Simulation summary

[r²SCAN+D3(BJ)] Mo2S3Te in Cm: average volume per atom = 19.9 Å^3/atom
[GGA-PBE] Y4MgZnSe8 in F-43m: crystal density = 4.589 g/cm3, mean nearest-neighbour (NN) spacing = 2.652 Å, unit-cell parameter a = 11.60 Å, Zn–neighbour distance averaged over the 4 closest atoms = 2.546 Å, Mg–neighbour distance averaged over the 4 closest atoms = 2.602 Å
[MACE-MPA-0 (machine-learned potential)] stishovite (SiO2) in P42/mnm: highest Gamma-point phonon wavenumber of the calculated cell = 923.6 cm⁻¹
[rev-vdW-DF2] AuGaAl in I-4m2, neutral antisite aluminum on the gallium sublattice, in-plane strain: +4.5% biaxial, plane: (001), cell size: 24 atoms, μi = μi(pure element) (remark: doubtful: it includes the strain energy of another functional's geometry): E_f = -0.39 eV